DFT results

Crystal & Case & Functional & Remark & Deformation energy of the surface [eV] & Deformation energy of the adsorbate [eV] & Interaction energy of the deformed adsorbate and surface [eV] & Nonlocal dispersion term of the adsorption energy [eV] \\
\hline
SnMe4 adsorbed on α-cristobalite SiO2(101) with 4.9 single silanols per nm² & 0.61 intact molecules per nm² & r²SCAN+rVV10 & - & 0.05 & 0.03 & -0.58 & -0.30 \\
dicobalt hexacarbonyl tert-butylacetylene adsorbed on amorphous Al2O3 with 7.2 OH per nm² & 0.45 intact molecules per nm² & r²SCAN+rVV10 & one small patch, and a learned potential made the glass; the surface is metastable, as it has a lower form & 0.06 & 0.08 & -1.27 & -0.76 \\